We ran r²SCAN on Ag5Au3S4 (space group P1) and found that its V/N is 22.6 A^3/atom.